Computed values

- SiO2(101) (α-cristobalite, single SiOH: 4.9 nm⁻²), Cl atom (in Cl2H3HfN2; bonded to Hf; one of 2 alike) of the adsorbed product of the step O-HfCl3* + N2H4 → O-HfCl2(NHNH2)* + HCl (earlier: HfCl4 binds at O-H and loses Cl as HCl), at a coverage of 0.61/nm²: HSE06 ΔSCF on r2SCAN+rVV10 geometries (remark: its lab check passed, but had no case like this; the product may have lower forms) Cl 2p3/2 XPS peak position on a binding-energy scale zeroed at the adsorbate-free surface's vacuum level and calibrated with one measured line 204.50 eV
- uncovered (110) face of molybdenum, Cl atom (bonded to 3 Mo of the surface) of reacted HCl (split into Cl (on Mo) and H (on Mo)), at a coverage of 0.89/nm²: PBEsol ΔSCF on r2SCAN+rVV10 geometries (remark: other products may be lower) Cl 2p3/2 binding energy (referenced to the Fermi level, calibrated to one measured line) 199.45 eV
- uncovered (0001) face of ruthenium, Cl atom (bonded to Mo, and to 2 Ru of the surface; one of 2 alike) of intact adsorbed MoCl5, at a coverage of 0.99/nm²: PBEsol ΔSCF on r2SCAN+rVV10 geometries (remark: its lab check passed, but had no case like this) Cl 2p3/2 binding energy (referenced to the Fermi level, calibrated to one measured line) 198.94 eV
- NH2/H-terminated AlN(10-10) (one NH2 on each top-layer Al, one H on each top-layer N), Cl atom (in ClH2Si; bonded to Si; accepting 3 H bonds from N) of the adsorbed product of the step N-H* + SiH2Cl2 → N-SiH2Cl* + HCl, at a coverage of 1.08/nm²: HSE06 ΔSCF on r2SCAN+rVV10 geometries (remark: its lab check passed, but had no case like this; the product may have lower forms) Cl 2p3/2 XPS peak position on a binding-energy scale zeroed at the adsorbate-free surface's vacuum level and calibrated with one measured line 201.65 eV
- Si(100)-(2×1), with one OH and one H on each dimer, and every OH on the same side of the row, Cl atom (bonded to Al; one of 3 alike) of intact adsorbed AlCl3, coverage 0.85 per nm²: HSE06 ΔSCF on r2SCAN+rVV10 geometries (remark: its lab check passed, but had no case like this) Cl 2p3/2 XPS peak position on a binding-energy scale zeroed at the adsorbate-free surface's vacuum level and calibrated with one measured line 203.48 eV
- Ir(111), with a quarter layer of O in fcc hollows (2×2), Cl atom (bonded to Si, and to Ir of the surface) of intact adsorbed SiMe3Cl, coverage 0.98 per nm²: r2SCAN ΔSCF on r2SCAN+rVV10 geometries (remark: its lab check passed, but had no case like this; at best metastable, as a reacted form is lower) Cl 2p3/2 binding energy (referenced to the Fermi level, calibrated to one measured line) 199.20 eV
- amorphous Al2O3 surface at a coverage of 7.2 OH per nm², Cl atom (bonded to In; Cl-In 2.36 Å) of intact adsorbed InCl3, at a coverage of 0.90/nm²: HSE06 ΔSCF on r2SCAN+rVV10 geometries (remark: its lab check passed, but had no case like this; one small patch, and a learned potential made the glass; the surface is metastable, as it has a lower form; a bond of the surface opens) Cl 2p3/2 XPS peak position on a binding-energy scale zeroed at the adsorbate-free surface's vacuum level and calibrated with one measured line 202.97 eV
- hydroxylated (-111) face of monoclinic-phase HfO2 bearing 2.3 terminal and 2.3 bridging OH groups per square nanometer, Cl atom (bonded to Mo; one of 2 alike) of intact adsorbed MoOCl4, at a coverage of 0.76/nm²: HSE06 ΔSCF on r2SCAN+rVV10 geometries (remark: its lab check passed, but had no case like this; partly dissociated, with a bond stretched by over 18%; a bond of the surface opens; less sure, as electrons probably drifted into a level that the hole pulls down) Cl 2p3/2 XPS peak position on a binding-energy scale zeroed at the adsorbate-free surface's vacuum level and calibrated with one measured line 203.72 eV
- clean NiAl(110) slab, Cl atom (bonded to Al and 2 Ni of the surface) of adsorbed atomic Cl, at a coverage of 1.08/nm²: PBEsol ΔSCF on r2SCAN+rVV10 geometries (remark: its lab check passed, but had no case like this) Cl 2p3/2 binding energy (referenced to the Fermi level, calibrated to one measured line) 198.94 eV
- amorphous InGaZnO4 with 6.9 OH per nm², Cl atom (bonded to Al; accepting an H bond from O; one of 2 alike) of intact adsorbed AlCl3, coverage 0.86 per nm²: HSE06 ΔSCF on r2SCAN+rVV10 geometries (remark: its lab check passed, but had no case like this; one small patch, and a learned potential made the glass; the surface is metastable, as it has a lower form; a bond of the surface opens) Cl 2p3/2 XPS peak position on a binding-energy scale zeroed at the adsorbate-free surface's vacuum level and calibrated with one measured line 203.92 eV
- clean (010)-oriented NiSi surface (Pnma convention, b shorter than a and c), Cl atom (bonded to Mo) of intact adsorbed MoOCl4, at a coverage of 0.89/nm²: PBEsol ΔSCF on r2SCAN+rVV10 geometries (remark: its lab check passed, but had no case like this; the thin slab distorts; the surface is metastable, as it has a lower form; at best metastable, as a reacted form is lower; a charge-transfer final state, so the main line may lie higher) Cl 2p3/2 binding energy (referenced to the Fermi level, calibrated to one measured line) 197.59 eV
- bare (0001) face of beta-Si3N4, Cl atom (bonded to Si of the surface) of reacted SiMe3Cl (split into C3H8Si (on N and Si), H (on N) and Cl (on Si)), at a coverage of 0.67/nm²: PBEsol ΔSCF on r2SCAN+rVV10 geometries (remark: its lab check passed, but had no case like this; the surface is metastable, as it has a lower form; other products may be lower) Cl 2p3/2 XPS peak position on a binding-energy scale zeroed at the adsorbate-free surface's vacuum level and calibrated with one measured line 204.82 eV